DFT results

Gd₂Pt (No. 62) by r²SCAN (remark: metallic, and in good metals electrons carry most of the heat) → ratio of bulk modulus to shear modulus 3.44, P-wave velocity V_P 2.98 km s⁻¹, shear-wave speed c_s 1.37 km s⁻¹, average speed of sound 1.54 km s⁻¹, Θ_D 155 K, amorphous limit of the lattice thermal conductivity 0.36 W m-1 K-1
Ba₅Si (No. 12) by r²SCAN (remark: metallic, and in good metals electrons carry most of the heat) → ratio of bulk modulus to shear modulus 1.58, P-wave velocity V_P 2.29 km s⁻¹, shear-wave speed c_s 1.34 km s⁻¹, average speed of sound 1.48 km s⁻¹, Θ_D 116 K, amorphous limit of the lattice thermal conductivity 0.19 W m-1 K-1
Ca₂Bi₂O₅ (No. 14) by r²SCAN → ratio of bulk modulus to shear modulus 2.00, P-wave velocity V_P 3.84 km s⁻¹, shear-wave speed c_s 2.10 km s⁻¹, average speed of sound 2.34 km s⁻¹, Θ_D 278 K, amorphous limit of the lattice thermal conductivity 0.71 W m-1 K-1
YPSe2S2 (P-1) by r²SCAN+rVV10 → ratio of bulk modulus to shear modulus 1.75, P-wave velocity V_P 3.20 km s⁻¹, shear-wave speed c_s 1.82 km s⁻¹, average speed of sound 2.02 km s⁻¹, Θ_D 205 K, amorphous limit of the lattice thermal conductivity 0.44 W m-1 K-1
SrCoAl₄ (No. 51) by r²SCAN (remark: metallic, and in good metals electrons carry most of the heat) → ratio of bulk modulus to shear modulus 1.27, P-wave velocity V_P 5.89 km s⁻¹, shear-wave speed c_s 3.65 km s⁻¹, average speed of sound 4.02 km s⁻¹, Θ_D 450 K, amorphous limit of the lattice thermal conductivity 1.0 W m-1 K-1
Ba₃FeSb₂O₆ (No. 12) by r²SCAN+U (remark: metallic, and in good metals electrons carry most of the heat) → ratio of bulk modulus to shear modulus 1.69, P-wave velocity V_P 4.63 km s⁻¹, shear-wave speed c_s 2.66 km s⁻¹, average speed of sound 2.96 km s⁻¹, Θ_D 340 K, amorphous limit of the lattice thermal conductivity 0.82 W m-1 K-1
CaMn(PO4)2 (P-3) by r²SCAN+U → ratio of bulk modulus to shear modulus 1.57, P-wave velocity V_P 6.07 km s⁻¹, shear-wave speed c_s 3.56 km s⁻¹, average speed of sound 3.95 km s⁻¹, Θ_D 526 K, amorphous limit of the lattice thermal conductivity 1.5 W m-1 K-1
Co₂As (No. 38) by r²SCAN (remark: metallic, and in good metals electrons carry most of the heat) → ratio of bulk modulus to shear modulus 2.42, P-wave velocity V_P 5.48 km s⁻¹, shear-wave speed c_s 2.83 km s⁻¹, average speed of sound 3.17 km s⁻¹, Θ_D 411 K, amorphous limit of the lattice thermal conductivity 1.2 W m-1 K-1
Ba₂NiPdO₅ (No. 36) by r²SCAN+U (remark: metallic, and in good metals electrons carry most of the heat) → ratio of bulk modulus to shear modulus 2.28, P-wave velocity V_P 4.61 km s⁻¹, shear-wave speed c_s 2.43 km s⁻¹, average speed of sound 2.71 km s⁻¹, Θ_D 327 K, amorphous limit of the lattice thermal conductivity 0.86 W m-1 K-1
GaAl2Te3 (C2/m) by r²SCAN+rVV10 → ratio of bulk modulus to shear modulus 1.64, P-wave velocity V_P 3.00 km s⁻¹, shear-wave speed c_s 1.74 km s⁻¹, average speed of sound 1.93 km s⁻¹, Θ_D 183 K, amorphous limit of the lattice thermal conductivity 0.36 W m-1 K-1
C₆H₃B₃F₉K₃ (No. 2) by r²SCAN+rVV10 → ratio of bulk modulus to shear modulus 2.65, P-wave velocity V_P 3.86 km s⁻¹, shear-wave speed c_s 1.93 km s⁻¹, average speed of sound 2.17 km s⁻¹, Θ_D 277 K, amorphous limit of the lattice thermal conductivity 0.79 W m-1 K-1
Sr₅Ge₂Te₂ (No. 64) by r²SCAN+rVV10 → ratio of bulk modulus to shear modulus 1.48, P-wave velocity V_P 3.92 km s⁻¹, shear-wave speed c_s 2.34 km s⁻¹, average speed of sound 2.59 km s⁻¹, Θ_D 241 K, amorphous limit of the lattice thermal conductivity 0.47 W m-1 K-1
Mg2PdAu4 (I4/mmm) by r²SCAN (remark: metallic, and in good metals electrons carry most of the heat) → ratio of bulk modulus to shear modulus 2.81, P-wave velocity V_P 3.69 km s⁻¹, shear-wave speed c_s 1.81 km s⁻¹, average speed of sound 2.03 km s⁻¹, Θ_D 230 K, amorphous limit of the lattice thermal conductivity 0.59 W m-1 K-1
CaIrGe2 (Cmcm) by r²SCAN (remark: metallic, and in good metals electrons carry most of the heat) → ratio of bulk modulus to shear modulus 4.19, P-wave velocity V_P 4.01 km s⁻¹, shear-wave speed c_s 1.71 km s⁻¹, average speed of sound 1.93 km s⁻¹, Θ_D 212 K, amorphous limit of the lattice thermal conductivity 0.56 W m-1 K-1
Nb₃MnRu₄ (No. 47) by r²SCAN (remark: metallic, and in good metals electrons carry most of the heat) → ratio of bulk modulus to shear modulus 2.63, P-wave velocity V_P 5.92 km s⁻¹, shear-wave speed c_s 2.97 km s⁻¹, average speed of sound 3.34 km s⁻¹, Θ_D 400 K, amorphous limit of the lattice thermal conductivity 1.1 W m-1 K-1
ZrMnPd₆ (No. 123) by r²SCAN (remark: metallic, and in good metals electrons carry most of the heat) → ratio of bulk modulus to shear modulus 2.66, P-wave velocity V_P 4.91 km s⁻¹, shear-wave speed c_s 2.46 km s⁻¹, average speed of sound 2.76 km s⁻¹, Θ_D 330 K, amorphous limit of the lattice thermal conductivity 0.88 W m-1 K-1